DFT results

According to DD-r2SCAN, a pair made of the manganese interstitial and substitutional gold in Si (total spin moment of 3 μB in the +1 charge state and 4 μB in the 0 charge state) (remark: may be a broken-symmetry spin state; such values missed their lab check) has a relaxation energy in charge state +1, from the equilibrium geometry of charge state 0 of 0.10 eV, a Huang-Rhys parameter for charge state +1, from the relaxed geometry of charge state 0 of 5.3, an accepting-mode phonon energy ħΩ for charge state +1, along the +1/0 configuration coordinate of 19 meV, a relaxation energy in charge state 0, from the equilibrium geometry of charge state +1 of 0.09 eV, a Huang-Rhys parameter for charge state 0, from the relaxed geometry of charge state +1 of 5.0 and an accepting-mode phonon energy ħΩ for charge state 0, along the +1/0 configuration coordinate of 18 meV.

According to RPBE//r2SCAN+rVV10, the reaction GeH3Cl(g) → GeH3* + Cl* (dissociative adsorption; GeH3 goes to the Ge rest atom and Cl to the Ge adatom) at an adatom and the nearest rest atom (bare Ge and bare Ge) on clean Ge(111) 2×2 surface with Ge adatoms (1.66 nm² slab cell) (remark: not checked against measurements) has an E$_{ads}$ before reaction (negative = bound) of 0.19 eV and an energy of the product relative to the separated reactants of -0.75 eV.

According to LAK on r2SCAN geometries, an O atom (bonded to 2 In and 1 Ga; 2.55 Å from the defect) at an O vacancy (charge +2; the missing O was bonded to 1 In, 1 Ga and 1 Zn; nearest metals Ga at 1.8 Å, Zn at 2.1 Å, In at 2.4 Å, Zn at 3.3 Å and In at 3.4 Å) in In-Ga-Zn oxide (amorphous, 5:1:3 metal atomic ratio) (remark: such values missed their lab check; a learned potential made the glass) has a ¹⁷O quadrupole coupling C_Q (eQV_zz/h) of 5.08 MHz.

At the r2SCAN + harmonic transition-state theory level, an N dangling bond (backed by three Ga) near the interface of HfO2 on GaN(0001) (1.2 Å into the GaN from interface 2, the N face, (000-1), of GaN against HfO2, total charge 0, reaction: N• + H2 → N-H + H) (remark: one path at one site in one model; the released atom ends up bonded, not free; only H's modes are counted; no tunnelling; not checked against measurements) shows a hydrogen/deuterium rate ratio of the forward reaction at 125 °C of 2.8 and a hydrogen/deuterium rate ratio of the forward reaction at 400 °C of 2.2.

According to rev-vdW-DF2, AlH3(N(CH3)3) adsorbed on Al/Ni-terminated NiAl(110) precovered with 2.4 dmap per nm² (1.64 nm² cell, dmap: 1-dimethylamino-2-propoxide) (remark: this method missed its lab check on clean surfaces; the layer has a lower arrangement that the search missed) has an E$_{ad}$ (negative = bound) of -1.73 eV.

According to r2SCAN+rVV10, the reaction Ge-S + HBr → Ge-Br + H-S of one molecule with one Ge-S bond in non-crystalline GeS$_2$ (bare site, one Ge–S bond (2.21 Å, Ge–S–Ge angle 99°) chosen for a low-lying TS, with 4 S around the Ge to be attacked and 2 Ge around the leaving S) (remark: a learned potential made the glass) has a Bader charge on Ge at the site of attack of 1.40 e and a Bader charge of the leaving sulfur of -0.69 e.

According to DFT (r2SCAN), Br at a vacancy trap on the Al sublattice of AuAl$_2$ intermetallic (Fm$\bar{3}$m) (4 Au and 6 Al around Br, counting Al vacancy formation relative to pure Al, Br supplied by HBr with loss of H$_2$) (remark: not checked against measurements) has an energy of solution ΔE$_{sol}$ (ZPE not included) of 2.89 eV and a solution energy E$_{sol}$ including zero-point energy of 2.88 eV.

According to ωB97X-D3(BJ), the gas-phase protolysis AlH(CH3)2 + HN(CH3)2 → AlH(N(CH3)2)(CH3) + CH4 has an Al–C interatomic distance for the bond that reacts in the first reactant of 1.95 Å, an Al-C Mayer BO (reacting bond, reactant 1) of 1.06, a Hirshfeld partial charge on the Al atom of the first reactant of 0.55 e, a d(H–N) of the reacting bond in the second reactant of 1.01 Å and a Mayer bond order of the second reactant's reacting hydrogen–nitrogen bond of 0.98.

According to DD-PBE0 on HSE06 geometries, a pair made of the copper interstitial and a substitutional gallium impurity at the silicon site in alpha-quartz SiO$_2$ (P3$_2$21) (charge -1, spin 1/2, about C1 symmetry, nucleus: O with 2 Si at 1.60 to 1.72 Å and 1 Cu at 2.29 Å, 2.29 Å from the atom with the most spin) (remark: this charge is never the stable one) has an isotropic ¹⁷O hyperfine constant A$_{iso}$ of -196 MHz, an electron–nuclear dipolar coupling constant T for ¹⁷O (A∥ = A$_{iso}$ + 2T) of -21.2 MHz, an e²qQ/h for ¹⁷O of -4.85 MHz and a net unpaired spin inside the atomic Voronoi polyhedron of 0.143 electrons.

At the DFT (r2SCAN) level, a Zn atom (neighbours O at 1.91, 1.97, 2.04 and 2.06 Å; nearest metal Zn at 2.89 Å; 3.25 Å from the defect) at interstitial H (charge +1; as a hydroxyl; nearest metals Zn at 2.4 Å, In at 2.6 Å, In at 2.8 Å, In at 2.9 Å and In at 3.0 Å) in amorphous In-Zn oxide (In:Zn = 2:1) (remark: such values missed their lab check; a learned potential made the glass; the structure isn't a minimum in HSE06) shows a nuclear quadrupole coupling constant C_Q of ⁶⁷Zn of 28.2 MHz and a quadrupolar asymmetry parameter η$_Q$ of 0.78.

At the HSE06 at r2SCAN's lattice level, a pair made of the lithium interstitial and antisite gallium on the arsenic sublattice in GaAs (gallium arsenide) (charge 0, Cs but nearly C3v symmetry, local vibrational mode: the 3rd highest of 4) shows a harmonic vibrational frequency (64-site supercell, single k-point) of 363 cm^-1.

According to r2SCAN ΔSCF on r2SCAN+rVV10 geometries, a Cl atom (in Cl2MoO2; bonded to Mo; one of 2 alike) of reacted MoO2Cl2 (turned into Cl3MoO2 (with Cl from the slab, on Si)) on chlorine-passivated Si$_{0.5}$Ge$_{0.5}$(100)-2×1 surface (one Cl on each dimer atom) (adsorbate coverage of 0.82 per nm²) (remark: its lab check passed, but had no case like this; one random arrangement of the alloy; other products may be lower; less sure, as electrons probably drifted into a level that the hole pulls down) has a Cl 2p3/2 BE (vs. E$_{vac}$ of the adsorbate-free surface, one-point calibration to experiment) of 203.78 eV.

According to r2SCAN+rVV10, the band of the C-H stretch of CH2 bonded to C and Ru (the lower in wavenumber of 2 such; one mode per cell) at the reacting site after the step Pt(MeCp)Me3 → C9H15Pt* + H* (Pt(MeCp)Me3 dissociates at a C-H bond of the ring's methyl) on Ru(0001) covered by a quarter monolayer of hcp-hollow O in a (2×2) structure (lateral cell size 1.0 nm²) (remark: the product may have lower forms) has an average length of the stretching bonds of 1.099 Å and a Cartesian interatomic force constant along the bond of 28.4 eV/Å².

At the hybrid DFT (HSE06) level, Si on B's site in BN (F-43m) (charge 0, spin 1/2, about C3v symmetry, nucleus: B with 4 N at 1.55 to 1.57 Å, 2.58 Å from the atom with the most spin, mean of 3 alike) (remark: this charge is never the stable one; the cell is far too small for this state; in a test radical the isotropic part was over 25% off the all-electron value) shows a smallest-magnitude ¹¹B A-tensor principal component of -0.99 MHz, a boron-11 HFC principal value (second largest in magnitude) of -1.00 MHz, a largest-magnitude principal value of A(¹¹B) of 1.06 MHz and a core contribution to A$_{iso}$(¹¹B) of -0.51 MHz.

At the optB86b-vdW on r2SCAN geometries level, bismuth diffusion via vacancies in TaC (tantalum carbide) (Fm$\bar{3}$m) (C sublattice, paired with V_C, rich limits at the elemental references or the onset of spontaneous vacancy formation, other compounds not considered) (remark: the same calculation in r2SCAN missed its lab check; may not be converged with the cell's size; diffusion in real samples may be far faster) shows an activation energy of diffusion with equilibrium vacancies, Ta-rich of 3.48 eV and an activation energy of diffusion with equilibrium vacancies, C-rich of 4.07 eV.

According to ωB97M-V/SMD//B3LYP-D4, the first transition state in the aqueous cleavage of the Ti-O bond of TiF3-OSi(OH)3 (a cluster model of a silicate of Ti) by HCl (3 further explicit waters, etchant at 1 mol/L, its parts already together, a path on which the metal first binds the new group; at this point: Ti-Cl forms) has a WBI of the Ti–O bond to the leaving group of 0.93, an intrinsic atomic orbital (IAO) charge on the Ti center of 1.64 e, an IAO charge on the leaving O of -0.88 e and a WBI of the forming Ti–Cl bond of 0.07.